vdW-DF-C09 predicts that Zn2Rh3Ba in P6/mmm, No. 191 (-1.2% biaxial strain parallel to (0001)) has a volume of 17.5 Å³/atom.
SOGGA gives Sn2AuCuCa in P-1, No. 2 a theoretical band gap of 0.00 eV.
HISS gives Co3In2B2 in Cmmm (remark: doubtful) a volume of 12.5 Å³/atom.
DFT-LDA predicts that GaIr2U2 in P4/mbm, No. 127 (remark: doubtful) has a formation energy of -0.35 eV/atom.
vdW-DF2 gives ZnCsP in P-6m2, No. 187 a volume of 30.6 Å³/atom.
DFT (PBEsol) gives Al2Co4FeCr in R-3m, No. 166 a net magnetic moment of 1.00 μB/atom.
optB88-vdW predicts that Tl2Fe in I41/amd, No. 141 (remark: doubtful: it includes the strain energy of another functional's geometry) has a formation energy of 0.63 eV/atom.
DFT-LDA gives Co2NiPt2 in R3m (on the lattice of Co2NiAl2) a theoretical band gap of 0.00 eV.
r2SCAN meta-GGA predicts that La2Pd2Ag in Cmmm (-3% biaxial strain in the (001) plane, other dimensions held) has a mean distance to the nearest neighbour of 2.815 Å, a shortest distance from La to its first shell of neighbours of 2.953 Å and a longest distance from La to its first shell of neighbours of 3.381 Å.
HSE06 hybrid DFT predicts that ZnRu3Zr8 in P4/mmm, No. 123 has an elastic constant C33 of 187.0 GPa, an elastic constant C44 of 72.55 GPa, a Poisson's ratio (Hill average) of 0.284, a longitudinal speed of sound in a polycrystal of 5.350 km/s, a transverse speed of sound in a polycrystal of 2.940 km/s and an elastic Debye temperature of 363.3 K.
r2SCAN meta-GGA gives Cu3Au5 in P4/mmm, No. 123 a formation energy of -0.05 eV/atom.
HSE06 hybrid DFT gives Sc4CoCu3 in P4/mmm (-3.6% biaxial strain in the (001) plane) (remark: doubtful) a largest spin moment on one atom of 1.440 μB.